Computed values

crystal & space group & case & theory & remark & result \\
\hline
stibnite (Sb$_{2}$S$_{3}$) & - & palladium interstitial defect & DD-RSH-CAM & a lower state may be missing; a further charge may be stable; this method missed its lab check & lowest stable charge -2 e \\
single Pt adatom on single-layer MoS$_{2}$ with its in-plane lattice constant expanded by 1.5% in both directions & - & - & HSE06//r2SCAN+rVV10 & the same calculation in r2SCAN+rVV10 missed its lab check on barriers & hopping diffusion barrier in the easiest direction 0.669 eV \\
amorphous In-Ga-Zn oxide (In:Ga:Zn = 3:1:1) & - & O atom (bonded to 4 In; 2.74 Å from the defect) at an O vacancy (charge 0; the missing O was bonded to 4 In; nearest metals In at 1.9 Å, In at 2.3 Å, In at 2.6 Å, In at 2.6 Å and In at 2.8 Å) & LAK on r2SCAN geometries & such values missed their lab check; a learned potential made the glass; it may ionize in a larger cell & quadrupole coupling C_Q of ¹⁷O 3.05 MHz \\
Ti(C$_{4}$H$_{3}$O$_{5}$)(OH)$_{3}$²⁻ (aq) & - & distorted octahedral, singlet, ligand bound by 1 alcohol O and 2 carboxyl O; ligand, in any protonation state: L-malate & ωB97M-V/SMD//B3LYP-D4 with no outer waters & - & intrinsic atomic orbital charge on Ti 1.45 e; intrinsic atomic orbital charge on the L-malate ligand -2.06 e; mean intrinsic atomic orbital charge per hydroxide ligand -0.46 e; intrinsic atomic orbital charge on the most positive H 0.393 e \\
beta-Si$_{3}$N$_{4}$ & P6$_{3}$/m & bismuth-for-silicon substitution, charge 0, spin 1/2, about Cs symmetry, nucleus: Si with 4 N at 1.67 to 1.75 Å, 1.67 Å from the atom with the most spin, mean of 2 alike & DD-PBE0 on HSE06 geometries & this charge is never the stable one & net spin on the atom (in its Voronoi cell) 0.005 electrons \\
amorphous indium-zinc oxide (1:2 In:Zn) & - & O atom (bonded to 2 In and 1 Zn; to 2 In and 2 Zn without the defect; 3.92 Å from the defect) at an O vacancy holding one H (charge +1; as H on metal; the missing O was bonded to 2 In and 1 Zn; nearest metals Zn at 1.8 Å, In at 2.0 Å, In at 2.3 Å, In at 3.2 Å and Zn at 3.5 Å) & r²SCAN & not checked against measurements; a learned potential made the glass; without the cell's charged background, about 0.2 eV higher per unit of positive charge; with the core hole its sign may differ & initial-state O 1s binding-energy shift (relative to its element's mean in the defect-free film) 0.10 eV; initial-state O 1s binding-energy shift (relative to the same atom without the defect) 0.00 eV \\
amorphous indium-gallium oxide (3:1 In:Ga) & - & O atom (bonded to 4 In; 3.28 Å from the defect) at interstitial H (charge -1; as H on metal; nearest metals In at 1.8 Å, In at 1.9 Å, Ga at 2.8 Å, In at 3.1 Å and In at 3.4 Å) & r²SCAN & such values missed their lab check; a learned potential made the glass; usually not the lowest form at this charge & quadrupole coupling C_Q of ¹⁷O 2.92 MHz; field-gradient asymmetry η 0.16 \\
Si-substituted diamond (Fd-3m, Si/(Si+C) = 1.56%, Si content 2.8×10²¹ cm⁻³) & - & non-SOC calculation, ordered array of neutral impurities, host at its undoped r2SCAN lattice constants & LAK on r2SCAN geometries & not checked against measurements & band velocity relative to the undoped band's (corrected for the array's band folding, conduction band, at the level that one electron per dopant would reach) 1.03; spectral weight kept by the unfolded band (conduction band, at the level that one electron per dopant would reach) 92 %; share of the band on Si (conduction band, at the level that one electron per dopant would reach) 3.3 %; share of the band on the replaced atom before doping (conduction band, at the level that one electron per dopant would reach) 1.6 % \\